Simulation summary

Calculations on the dissociative attachment of a free electron to AsHI (gas phase, products AsH⁻ and I) with B2GP-PLYP-D3(BJ)//ωB97X-D3(BJ) (remark: not checked against measurements) yield a 0 K thermochemical threshold energy of 1.07 eV.

With B2GP-PLYP-D3(BJ)//ωB97X-D3(BJ), we obtain for the gas-phase ion-pair formation e⁻ + WCl5(PMe3) → WCl4(PMe3)⁺ + Cl⁻ + e⁻ (remark: not checked against measurements) a 0 K thermochemical threshold energy of 6.52 eV.